{"compound": "cubic double perovskite Ba2HoTaO6", "method": "r2SCAN", "mean electron effective mass [electron masses]": 0.65}